compound & case & functional & remark & apparent activation energy relative to the gas-phase reactant [eV] \\
\hline
the reaction HCOOH* → CHOH* + O* on Ru(0001) precovered with 1.3 (Cp) per nm² & 1.59 nm² cell & rev-vdW-DF2 & this method missed its lab check on clean surfaces' barriers; any barrier to entering the layer is left out & -0.04 \\
H abstraction step Rh(N,N′-dimethylacetamidinate)(CO)2* → Rh(CH3NC(CH3)NCH2)(CO)2* + H* on rhodium(111) at a CO precoverage of 7.6 nm⁻² & 1.57 nm² cell, Me-amd: N,N'-dimethylacetamidinate & r2SCAN+rVV10//rev-vdW-DF2 & the same calculation in rev-vdW-DF2 missed its lab check on clean surfaces' barriers; any barrier to entering the layer is left out; the slab's lower magnetic state isn't used & -2.82 \\
*HCOOH → *CHOH + *O on CO*-precovered Mo(110), 10.7 CO* nm⁻² & cell cross-section 1.12 nm^2 & RPBE//rev-vdW-DF2 & any barrier to entering the layer is left out & 2.00 \\